First-principles data

Task: estimate the optB88-vdW//rev-vdW-DF2 result for hydrogenation of the surface acac ligand to Hacac* by H₂O*, leaving OH*, on Mo(110) (Hacac: acetylacetone (enol), acac: acetylacetonate) (remark: not checked against measurements).
Answer: ΔE of reaction with adsorbates at infinite separation -0.09 eV

Task: estimate the r²SCAN result for Be/O co-substituted B1-Al₀.₆₇Sc₀.₃₃N (Be on 4.17% of cation sites, O on 4.17% of anion sites) (fully relaxed Al₃₀Sc₁₆Be₂N₄₆O₂ supercell, one special quasi-random structure) (remark: the same calculation in r2SCAN+rVV10 missed its lab check).
Answer: energy relative to the wurtzite phase 159.0 meV per formula unit